{"formula": "MgIn2Se4", "sg": "P2_1/m", "xc": "r2SCAN", "magnetic moment [μB/atom]": 0.0}
{"formula": "Ba3Cr4Mn2As6", "sg": "I4/mmm", "xc": "PBE", "largest atomic moment [μB]": 3.30, "magnetisation [T]": 0.00, "size of the spin polarisation at Fermi level [%]": 0.0, "lead of parallel spins over the best other order [meV per magnetic atom]": -188}